Simulation summary

Measurements on CdS (P63mc) find a bulk modulus of 64.3 GPa.
Task: estimate the LAK result for zinc-blende cadmium(II) sulfide [F-43m].
Answer: bulk modulus 58 GPa

Task: estimate the GGA-PBEsol result for ordered Mg₀.₅Zn₀.₅GeO₃ [R3].
Answer: bulk modulus 177 GPa